First-principles data

According to PBEsol, MgPb₄SSe₄ (I4/m, tetragonal) (at 3 GPa) has a volume of 25.1 Å³ per atom.
According to HSE06+D3, N (P6₃/mmc, hexagonal) (-1% biaxial strain in the (0001) plane) (remark: doubtful: two programs disagree under rev-vdW-DF2) has a volume of 21.3 Å³ per atom.
According to PET-OMAD-S (machine-learned potential), As₃GaIn₄N₂ (Cm, monoclinic) has a volume of 21.0 Å³ per atom.
According to PBEsol, Cu₃S₅SeZn₃ (P1, triclinic) has a volume of 18.5 Å³ per atom.
According to TM, CoNbTaTi (F4̄3m, cubic) has a volume of 15.2 Å³ per atom.
At the PBEsol level, BaSc2Se4O12 (P-1) shows a volume of 15.7 Å³ per atom.
According to SG4, C₂GaSTi₄ (P6̄m2, hexagonal) has a volume of 12.7 Å³ per atom.
According to HSE06, Al₅Ru₆W (Cmmm, orthorhombic) has a volume of 13.4 Å³ per atom.
At the PBEsol+D3(BJ) level, ordered Mg₀.₅Zn₀.₅Se₀.₂₅Te₀.₇₅ (P4̄m2, tetragonal) shows a volume of 27.9 Å³ per atom.
According to MACE-MPA-0 (machine-learned potential), FeIr₂Mo (P4/mmm, tetragonal) (+2.4% uniaxial strain along [001]) has a volume of 14.1 Å³ per atom.
At the PBEsol level, Heusler Co₂GaMn (-2.4% uniaxial strain along [110]) shows a volume of 11.1 Å³ per atom.
According to rSCAN, Al₂Mg₆Sr (P4/mmm, tetragonal) has a volume of 24.2 Å³ per atom.